| Compound | Space group | System | Method | Remark | Result |
|---|---|---|---|---|---|
| NiPdCo5Fe7 | P4mm | - | DFT-PBEsol | - | bulk modulus 211 GPa |
| VHf2N3 | P-3m1 | Ti_V, substituted fraction x = 1/4 | r2SCAN+SOC | doubtful: it includes the strain energy of another functional's geometry | substitution energy -1.74 eV |